Computed values

CAl4Cl6O (R3m), at 1 GPa
functional: DD-RSH-CAM
calculated minimum direct energy gap: 4.479 eV

Fe₂Ga₂Se₅ (#164)
functional: rVV10
remark: not the ground state
mean atomic volume: 22 Å3/atom

Hg3ZnS2Se2 (Cmm2), -2% uniaxial strain along [100]
functional: rev-vdW-DF2
calculated bandgap: 0.0 eV

OsO₃ (#191)
functional: HISS
density of electronic states g(E) within roughly 0.2 eV on either side of the Fermi level: 0.237 states/eV per atom
⟨v_F⟩: 7.872 10⁵ m/s